[LDA (VWN)] ordered Al0.5Ga0.5O (Imm2, no. 44) (remark: doubtful: it includes the strain energy of another functional's geometry): ΔE_mix vs. Immm GaO and Immm AlO = -52.11 meV/atom